First-principles data

## RuCoSi4 in R-3m, rhombohedral
revPBE results
density of states within about 0.2 eV of the Fermi energy: 0.322 states/eV per atom